First-principles data

gamma-manganese sulfide (space group P6_3mc); r2SCAN+rVV10; m_h* along the heaviest direction 3.57 m_e; energy separation to the next band at the valence band maximum 0.12 eV; minimum energy separation to the next conduction band for states near the CBM 0.00 eV; smallest energy separation to the next band among states near the valence band maximum 0.00 eV
tetragonal K2Pt (space group I4/mcm); DFT-r2SCAN; crystal density 4.77 g/cm³; cohesive energy per atom 2.47 eV/atom; electronic density of states at the Fermi level N(E_F) 0.419 per eV per atom